{"compound": "cubic intermetallic Nb2MoPt", "space_group": "Fm-3m, #225", "method": "DFT-PBEsol", "lowest optical phonon at the zone centre (negative if imaginary) [cm⁻¹]": 115.4}
{"compound": "NaLi3B2F10", "space_group": "C2/m", "method": "DFT-HSE06", "lowest optical phonon at the zone centre (negative if imaginary) [cm⁻¹]": -93.85}